First-principles data

compound; space group; theory; theoretical smallest direct gap [eV]
KRbPb2O3; No. 166; HSE06@PBE; 2.199